Calculated properties

Al3 Ga2 In1 P6 (Pm), biaxial ε_∥ = +1%, (010) plane by GGA-PBEsol => cell length a 5.565 Å, b 3.883 Å, lattice parameter c 11.86 Å, volumetric mass density 3.375 g/cm3, average distance from each atom to its closest neighbor 2.386 Å, shortest center-to-vertex distance in the Ga coordination polyhedron 2.368 Å
Hf3 Nb1 O8 (P-4m2), +2% biaxial (001) strain at constant perpendicular cell length by PET-OMat-S (machine-learned potential) => E(ε) − E(0) 15.31 meV per atom, average in-plane stress (σ_xx + σ_yy)/2 (tensile > 0) 10.57 GPa
ordered In0.5Ga0.5P0.5Sb0.5 (Pmm2), biaxial ε_∥ = -2.4%, (100) plane by SevenNet-l3i5+D3(BJ) (machine-learned potential) (remark: without LO-TO splitting) => highest optical phonon frequency at Γ 332 cm⁻¹
Co3 Ni1 Si4 (R3) by MACE-MPA-0 (machine-learned potential) => E_form -0.58 eV atom⁻¹
Al2 As4 B1 In1 (Pm) by PBE0 => calculated lowest direct band-gap energy E_dir 1.932 eV
B3 In2 N5 (Imm2) by PET-OMAD-S (machine-learned potential) => volume per atom 8.9 A^3/atom
brannerite-type zinc metavanadate, -3.6% strain applied along the [010] axis by GLLB-SC (remark: doubtful) => electron effective mass m* 2.76 m0
Co1 Mn1 Pd3 Pt3 (Pmm2) by SevenNet-l3i5 (machine-learned potential) => volume per atom 15.0 A^3/atom
ordered W0.125Mo0.875 (P2/m), biaxial ε_∥ = -2.4%, (100) plane by LDA => DOS near E_F (about ±0.2 eV) 0.638 states/eV per atom, average in-plane stress (σ_xx + σ_yy)/2 (tensile > 0) -10.99 GPa
ordered CaZr0.5Ti0.5O3 (P4mm) by GW (G0W0 from PBE) => calculated electronic band gap 4.96 eV
Ni3 Pd1 (Pmmm) by EAM (force field) => isotropic shear modulus μ (Hill approximation) 56.94 GPa, VRH Young's modulus 151.7 GPa, Poisson's ratio (Voigt–Reuss–Hill average) 0.332, aggregate compressional wave velocity V_P 4.823 km/s, aggregate shear-wave velocity V_S 2.417 km/s, elastic Debye temperature θ_D 352.3 K
Pt1 S8 Sn2 V1, atomically thin sheet, +1.6% in-plane biaxial strain by GGA-PBEsol => DOS near E_F (about ±0.2 eV) 0.256 states/eV per atom, spin polarisation in the vicinity of the Fermi level 99.10 %, largest atomic spin magnetic moment 1.155 μB, E(ε) − E(0) 5.198 meV per atom, average in-plane stress (tensile positive) 1.345 N/m
MnSi (manganese monosilicide) (P6_3/mmc), wurtzite starting geometry by r²SCAN (remark: doubtful: it includes the strain energy of another functional's geometry) => E_form 0.26 eV atom⁻¹; vs measured: MnSi (P213): formation enthalpy = -58.8 kJ/mol (298 K)
Mo1 N4 W2 Zr1 (P2/m) by GGA-PBEsol => DOS near E_F (about ±0.2 eV) 0.408 states/eV per atom
N2 Ti1 W1 (P-6m2), biaxial ε_∥ = -1%, (0001) plane by SevenNet-l3i5 (machine-learned potential) (remark: doubtful: it relaxed to a cell whose proportions differ from the given one's by over 8%) => volume per atom 9.8 A^3/atom
ordered In0.25Ga0.5Al0.25Sb (Pm) by r²SCAN => electron effective mass m* 0.04 m0